Simulation summary

According to r²SCAN ΔSCF on r²SCAN+rVV10 geometries, a surface Ni atom (bonded to 6 Si, and to Ti of the adsorbate; 1.4 Å below the adsorbate-free surface's top heavy atom) beside intact adsorbed Ti(OMe)4 on bare (010) surface of NiSi (space group Pnma, b < a and b < c) (coverage 0.89 per nm²) (remark: its lab check passed, but had no case like this; the thin slab distorts; the surface is metastable, as it has a lower form; partly dissociated, with a bond stretched by over 18%) has a ΔEB(Ni 2p3/2) relative to the substrate line of -0.24 eV, an initial-state contribution to the Ni 2p3/2 core-level shift relative to the substrate peak of -0.20 eV and a final-state (screening) contribution to the Ni 2p3/2 binding energy shift from the substrate line of -0.04 eV.